Computed values

Bi2Ge2S5 (space group P-3m1) by GW (G0W0 from r2SCAN) → theoretical band-gap energy 1.01 eV
Pd5Pt3 (space group R-3m) by HSE → theoretical band-gap energy 0.00 eV